Calculated properties

* amorphous SiO2 with 2.1 OSiMe3 and 2.1 OH per nm², etch step (*O)3Si(OH) + HF(g) + H2O(g) → (*O)3SiF + H2O(g) + H2O(g) (HF replacing OH, with H2O as the proton's relay), at the Si that starts bonded to O at 1.60, O at 1.61, O at 1.62 and O at 1.65 Å, whose 1.62 Å bond breaks, 1.45 nm² cell: transition-state theory on rev-vdW-DF2//r²SCAN+rVV10 (remark: r2SCAN+rVV10 missed its lab check on barriers; one patch of a glass that a learned potential made; one site of one small amorphous model; the products lie above the transition state; this method's largest rise lies between other states) log10 of the rate constant in s⁻¹ for reaction from the adsorbed state at 25 °C -1.0, log10 of the rate constant in s⁻¹ for reaction from the adsorbed state at 250 °C 4.2, log10 of the rate constant in s⁻¹ for reaction from the adsorbed state at 600 °C 6.9
* hydroxylated (001) surface of monoclinic HfO2 with 7.6 bridging OH groups per nm², band of the Hf-O stretch of OH bonded to three Hf (the lower in wavenumber of 2 such; one mode per cell) at the reacting site before the step O-H* + O-HfCl3* → (O)2HfCl2* + HCl (earlier: HfCl4 binds at O-H and loses Cl as HCl; one surface proton had also moved), cell area 1.1 nm²: r²SCAN+rVV10 (remark: not checked against measurements; less sure, as it couples to atoms that were held) per-cell infrared absorption intensity for light polarized normal to the surface 7.1 km/mol
* Zr2Al2O7 in non-crystalline form, one Kr atom, lowest-energy site in one cell, centered 1.76 Å from the nearest atom of the pristine glass, shortest contact Kr–O 2.67 Å: r²SCAN+rVV10 (remark: not checked against measurements; a learned potential made the glass; bonds of the glass change) incorporation energy relative to the isolated gas species (negative if bound) 3.76 eV, zero-point energy correction to the solution energy 0.03 eV
* bare monoclinic ZrO2(-111), reaction N2H4 → NHNH2* + H* (dissociative adsorption), 1.33 nm² cell: r²SCAN+rVV10 (remark: not checked against measurements) E_ads before reaction (negative = bound) -1.95 eV, product energy relative to the isolated reactants -1.12 eV, E_product − E_separated reactants at the lowest-energy site found -1.76 eV
* zircon-type HfSiO4, Hf vacancy paired with antisite Si on the Hf sublattice, charge 0, spin 1, about C1 symmetry, nucleus: Si with 4 O at 1.59 to 1.67 Å, part of the defect, 3.97 Å from the atom with the most spin: PBEsol on HSE06 geometries (remark: the isotropic part lacks core polarization) isotropic HFCC of ²⁹Si 0.19 MHz, ²⁹Si dipolar hyperfine coupling T (A∥ = a_iso + 2T) -0.16 MHz
* hydroxylated rutile SnO2(110) with terminal OH groups at 4.7 per nm² and bridging OH groups at 4.7 per nm², N atom (in H3N2; bonded to 2 H and N; accepting an H bond from O, donating an H bond to O) of the adsorbed product of the step OH* + N2H4 → NHNH2* + H2O, 0.78 nm⁻² coverage: PBEsol ΔSCF on r²SCAN+rVV10 geometries (remark: its lab check passed, but had no case like this; the product may have lower forms) EB(N 1s) (adsorbate-free surface E_vac = 0, calibrated to one experimental line) 405.65 eV
* the reaction SiH3Cl* → SiH2Cl* + H* on Si-terminated TaSi2(10-12) precovered with 7.9 CH3 per nm², 1.53 nm² cell: harmonic transition-state theory on RPBE//rev-vdW-DF2 (remark: the layer has a lower arrangement that the search missed; the surface itself rearranges; any barrier to entering the layer is left out) log10 of the reactive uptake coefficient at 300 °C, excluding site blocking by the layer -12.6
* product complex of the gas-phase ligand exchange ScCp2Cl + GeH4 → ScHCp2 + GeH3Cl, singlet state: ωB97X-D3(BJ) S − S(separated reactants) at 298 K and 1 bar -156.5 J/(mol K), Sc···Ge separation in the additional bonding contact between the reactants 2.89 angstrom, MBO of the extra Sc–Ge bond between the two reactants 0.42, Sc···H separation in the additional bonding contact between the reactants 2.00 angstrom, MBO of the extra Sc–H bond between the two reactants 0.32, net charge of the first reactant fragment from Hirshfeld population analysis -0.01 e
* 2H-MoTe2 (P63/mmc), Sc on Mo's site: DD-RSH-CAM (remark: this method missed its lab check on levels) zero-phonon line for electron capture in charge state 0 0.75 eV, Franck–Condon shift for electron capture at charge 0 0.03 eV, luminescence band maximum for radiative capture of an electron by the defect with charge 0 0.71 eV, PL band width W(300 K) for electron capture by the 0 state 0.10 eV
* wurtzite AlN (P6_3mc), N vacancy paired with Al-site Be, charge +2, atom: N with 1 Be at 1.70 Å and 3 Al at 1.87 to 1.90 Å, 1.7 Å from the defect: DFT (r2SCAN) ground-state partial charge on nitrogen from Bader analysis -2.41 e, change in N Bader charge relative to the perfect crystal -0.01 e
* amorphous phase of In-Ga-Zn-O with 5:1:3 cation stoichiometry, In atom (bonded to 6 O at 2.16 to 2.57 Å), quenched structure 6, no defects: DFT (r2SCAN) (remark: such values missed their lab check, which had only other elements; a learned potential made the glass) nuclear quadrupole interaction constant C_Q(¹¹⁵In) -145 MHz, electric-field-gradient (EFG) asymmetry η 0.82
* α-Al2O3 (R-3c), C on O's site next to F on O's site, in its lowest form at each charge: DFT (r2SCAN) (remark: the spin is unsure; the supercell may bias an open shell's anisotropy; not checked against measurements) slope of defect formation energy vs. (001) biaxial tensile strain, charge state +1, Fermi level at VBM -57 meV/%, strain derivative of the defect formation energy for uniaxial stress along [100] (tensile strain positive), charge state +1, EF at the VBM, minimum over defect orientations -23 meV/%, max ∂E_form/∂ε for [100] uniaxial stress, tension positive, maximum taken over orientations, charge state q = +1, εF = VBM -17 meV/%
* hydrogen-terminated Si(111) surface, reaction GeH3SiH3(g) + H* → GeH3* + SiH4(g) (exchange with a surface group; the molecule's Ge atom gives one of its own H atoms to the leaving group, and takes the surface's) at a surface Si atom, 1.15 nm² supercell: r²SCAN+rVV10 (remark: its k-points omit Γ, so the gap may be too wide) computed band gap of the thin slab before the reaction step (surface states included) 1.26 eV, computed thin-slab band gap including surface states after the reaction and removal of any gaseous product 1.26 eV
* hexagonal Co (P6_3/mmc), (0001) cleavage through a layer of substitutional Bi on Co sites, 4.78 Bi atoms/nm² (1 per 4 primitive surface cells), charge-neutral supercell, cleaved between atomic layers 1.98 Å apart: DFT-PBEsol cleavage stress σ at an opening of 2.2 Å (unrelaxed) 3.86 GPa
* Al2O3 (amorphous) on In2O3(001) (bixbyite), added Cl atom (bonded to 4 In at 2.43 to 2.79 Å; 2.5 Å into the bixbyite In2O3 from the interface) at an O vacancy with added Cl (charge +1; 2.5 Å into the bixbyite In2O3 from the interface) in a stack: HSE06 ΔSCF (remark: atoms' shifts narrowly missed their lab check; one small model of the interface; includes a wider rearrangement of the stack) core-level Cl 2p3/2 binding energy (from the valence band maximum of bixbyite In2O3, calibrated to one measured line) 197.11 eV
* GaN:Li,Nb (16.7 and 16.7 cat%, respectively), layered hexagonal structure with the layers fixed flat, unstressed, disorder represented by a single Ga32Li8Nb8N48 quasirandom cell: HSE06 on r²SCAN+rVV10 geometries (remark: this method missed its lab check; a structure has almost no gap, so the k-mesh may be too coarse) computed band gap Eg (counting any defect levels) 0.45 eV
* layered hexagonal (held flat) Zn0.67Mg0.33O with Li on 8.33% of the cation sites and compensating vacancies on 4.17% of the O sites, stress-free, one quasi-random Zn28Mg16Li4O46 cell: r²SCAN+rVV10 (remark: not checked against measurements) lattice parameter a 3.450 angstrom, unit-cell dimension along the c axis 4.305 angstrom
* diffusion of the F interstitial or interstitialcy along the (10-12) twin boundary in WC-type TaN: RPBE (remark: not checked against measurements) E_segr vs the same defect in bulk TaN (<0 = bound) -3.17 eV
* Si2H6(ads) → SiH3SiH2(ads) + H(ads) on Ru(10-15) at a Si precoverage of 5.9 nm⁻², surface cell area 1.35 nm²: r²SCAN+rVV10//rev-vdW-DF2 (remark: not checked against measurements; an adsorbate has partly split; an adsorbed state may be short-lived; it may split as it lands) reaction energy at infinite separation of the adsorbed species -1.22 eV
* amorphous phase of In-Ga-Zn-O with 3:1:1 cation stoichiometry, O atom (neighbours In at 2.11 Å (which has 5 O), In at 2.16 Å (5 O), In at 2.26 Å (5 O), In at 2.52 Å (6 O)), quenched structure 8, no defects: LAK ΔSCF on r²SCAN geometries (remark: not checked against measurements; a learned potential made the glass) O 1s core-level shift (CLS) from the mean O binding energy in the pristine film 0.00 eV
* the aqueous cleavage of the Si-C bond of Si(OSiH3)(OH)2-CH3 (a cluster model of a low-k organosilicate) by water (helped by ethylenediamine), 3 further explicit waters, etchant at 1 mol/L, associative path: ωB97M-V/C-PCM//B3LYP-D4 (remark: this method missed its lab check; the change with temperature is unreliable) lg(k/s⁻¹) per bond from Eyring theory at 80 °C and c(etchant) = 1 mol/L -10.7
* cubic ZnS (F-43m) with Br on 1.56% of the S sites (4.0×10²⁰ cm⁻³), periodic array of neutral dopants, at the undoped r2SCAN lattice, no spin-orbit coupling: TASK on r²SCAN geometries (remark: the same calculation in HSE06 missed its lab check) computed Δ(EC − EV) of the pristine host with the same density n of jellium-compensated electrons -0.028 eV, optical bandgap increase of the undoped host with as many excess electrons in a homogeneous neutralizing background 0.679 eV, Drude effective mass of the pure host with as many conduction electrons on a homogeneous positive background 0.397 m_e, bare plasma frequency ωp of the dopant-free host with equally many electrons in jellium 1.18 eV
* ordered Hf0.5Zr0.5O2 (Pc), Hf-site Y paired with Hf-site Ta, polar orthorhombic phase, Hf and Zr in alternate (001) planes, charge +1, spin 1/2, about C1 symmetry, nucleus: Zr with 7 O at 2.04 to 2.26 Å, 3.13 Å from the atom with the most spin: DD-PBE0 on HSE06 geometries (remark: a lower, rearranged state exists) CQ(⁹¹Zr) 21.6 MHz, spin-up minus spin-down electron count in the atom's Voronoi cell -0.007 electrons
* the reaction MoO2Br2* → MoOBr2* + O* on Mo(321) precovered with 7.2 CO per nm², 1.11 nm² cell: r²SCAN+rVV10//rev-vdW-DF2 (remark: the same calculation in rev-vdW-DF2 missed its lab check on clean surfaces' barriers; the layer rearranges into a higher form than its reference, and a lower one may exist; it may split as it lands) forward activation barrier from the adsorbed reactant 0.48 eV
* amorphous indium zinc oxide with an atomic In:Zn ratio of 2:1, H on metal at an O vacancy holding two H (charge +2): LAK on r²SCAN geometries (remark: such values missed their lab check, which had only other elements; a learned potential made the glass; some sites include a lasting rearrangement of the glass) ²H C_Q magnitude (mean of 8 sites) 0.056 MHz, lower end of the range of ²H C_Q magnitudes at 8 sites 0.030 MHz, largest absolute ²H quadrupole coupling constant C_Q among 8 sites 0.069 MHz, spread (1 s.d.) in the absolute value of the nuclear quadrupole coupling constant C_Q of ²H among 8 sites 0.014 MHz, mean ²H abs(C_Q), 5 sites bonded to 2 In 0.056 MHz, ²H NQCC magnitude abs(C_Q), averaged over the 3 sites where it is bonded to 1 In and 1 Zn 0.056 MHz
* NH3-promoted Si–N hydrolysis of the silicon nitride model cluster Si(NH2)2(OH)-N(SiH3)2 in water, microsolvated by 3 extra waters, 1 mol/L etchant, associative route: ωB97M-V/SMD//B3LYP-D4 (remark: this method missed its lab check) relative Gibbs energy of the pre-reactive complex (25 °C, separated reactants as zero) 24.4 kJ/mol, Gibbs energy change at 25 °C on going from the separated reactants to transition state 1 (Si-O formation accompanied by 2 H transfers) 63.4 kJ/mol, free energy of the adduct intermediate relative to the isolated reactants at 25 °C 10.6 kJ/mol, Gibbs free energy change ΔG on going from the separated reactants to the second TS (Si–N scission) at 25 °C 75.8 kJ/mol, Gibbs free energy change from the separated reactants to the product complex at 25 °C -17.1 kJ/mol
* Ce-substituted Pca2₁ HfO2, 12.5% of cation sites, (111) epitaxial film, biaxial strain of +2%, alloy modelled by one Hf28Ce4O64 SQS, spatially uniform switching where the spacer layers turn polar and the polar layers turn into spacers: DFT-PBEsol (remark: the same calculation in r2SCAN+rVV10 missed its lab check; another path to the same state is lower; real films switch at far lower fields) forward-switching intrinsic Ec, from the steepest gradient of the energy–polarization path 12.5 MV/cm, backward-switching intrinsic Ec, from the steepest gradient of the energy–polarization path 12.5 MV/cm
* Al (Fm-3m), Ru migration by the vacancy mechanism, on Al's site, paired with a vacancy of Al: optB86b-vdW on r²SCAN geometries (remark: the same calculation in r2SCAN missed its lab check on differences between solutes) activation energy of diffusion with equilibrium vacancies 2.42 eV, activation energy for diffusion with a frozen-in vacancy concentration 1.90 eV
* the aqueous cleavage of the Ge-O bond of GeF3-OSi(OH)3 (a cluster model of a silicate of Ge) by water, 3 further explicit waters, in pure water, associative path: ωB97M-V/C-PCM//B3LYP-D4 (remark: this method missed its lab check) relative Gibbs energy of the pre-reactive complex (25 °C, separated reactants as zero) 13.8 kJ/mol, free energy of the Ge–O bond-forming transition state TS1 relative to the isolated reactants at 25 °C 11.1 kJ/mol, Gibbs energy change from the separated reactants to the first intermediate (adduct) at 25 °C -26.3 kJ/mol, G_rel(TS2) at 25 °C (Ge–O bond making, isolated reactants = 0) -19.3 kJ/mol, G_rel of intermediate 2 (adduct, 25 °C, reference: reactants at infinite separation) -54.6 kJ/mol, relative free energy of TS3 (2 H transfers, 25 °C, isolated reactants = 0) -22.1 kJ/mol
* thermal ALD of Ni2Al3 on Al-terminated Ni2Al3(10-11) from Ni(iPr-amd)2, then Al(N(CH3)2)3, then H2, doses: 10 Pa for 2 s then 100 Pa for 10 s then 100 Pa for 10 s, with 5 s purges, iPr-amd: N,N'-diisopropylacetamidinate: a mean-field microkinetic model on rev-vdW-DF2 (worse than guessing on published processes) (remark: this model missed its lab check; the precursor already loosens a ligand as it lands; the model has no sink for the precursor's carbon, so any that stays limits growth; saturation is unsure, as dense layers rebuild the surface; no growth of Ni2Al3, with solid C favoured; that may be false, as this functional puts deposition too far uphill) net Al GPC at 200 °C 0.0053 atoms/nm², net Ni GPC at 200 °C 0.0076 atoms/nm²
* water-solvated [Mn(C6H6O7)(H2O)3] complex, octahedral, sextet, ligand bound by 1 alcohol OH and 2 carboxyl O, protonated at carboxyl O and coordinated alcohol O; ligand, in any protonation state: citrate: ωB97M-V/SMD//B3LYP-D4 with no outer waters smallest Wiberg index between manganese and a coordinated carboxyl oxygen 0.17, Mn–O(ligand carboxyl) Wiberg bond order (max.) 0.21, bond order (Wiberg) between Mn and the ligand alcohol OH 0.12, Mn–OH2 Wiberg bond index 0.15
* amorphous phase of In-Ga-Zn-O with 2:3:1 cation stoichiometry, In atom (with a share of the trapped electrons; neighbours O at 2.10, 2.12 and 2.15 Å; nearest metal In at 2.72 Å; 2.02 Å from the defect) at an O vacancy (charge 0; the missing O was bonded to 3 In; nearest metals In at 1.8 Å, In at 2.0 Å, In at 2.5 Å, Zn at 3.4 Å and Ga at 3.5 Å): HSE06 on r²SCAN geometries (remark: such values missed their lab check, which had only other elements; a learned potential made the glass) nuclear quadrupole interaction constant C_Q(¹¹⁵In) -314 MHz, electric-field-gradient (EFG) asymmetry η 0.73